Calculations on GeHf2O16SiTi4 in Immm with LDA+U (remark: doubtful: it includes the strain energy of another functional's geometry) yield a mixing energy relative to HfTi2GeO8 and HfTi2SiO8 in the Cmmm structure of 2.539 meV per atom.